Calculated properties

PET-OMat-S (machine-learned potential) gives RuTi5 (P6_3/mmc) a wavenumber of the lowest-lying optical phonon at the Brillouin zone centre (negative if imaginary) of 108.8 cm^-1.
r2SCAN gives Ga3N2P (Imm2) a heat of formation of -0.4 eV/atom.
PBEsol gives ordered Hf2Pt2Al0.5In0.5Sb (I-4) a bulk modulus B of 152 GPa.
HSE06 gives Mg2Pt5Sb (Pbam) a density of states within about 0.4 eV of the Fermi energy of 0.288 states/eV per atom.